Calculated properties

When a sheet of SnSiS2Se2 (+2.4% biaxial strain in its plane) is calculated with HSE06@PBE, the computed smallest direct gap is 1.324 eV.
We ran revTPSS on an atomically thin sheet of MoS2 (+4.5% biaxial strain in its plane) and found that its computed smallest direct gap is 1.324 eV.
When trigonal W2Mo2SSe7 in P3m1 (-1.5% biaxial strain in the (0001) plane) is calculated with LDA, the computed smallest direct gap is 1.411 eV.
We ran r²SCAN on tetragonal Sc3BN4 in I4/mmm (remark: doubtful: the gap is so narrow that the bands may be crossed or inverted) and found that its computed smallest direct gap is 0.139 eV.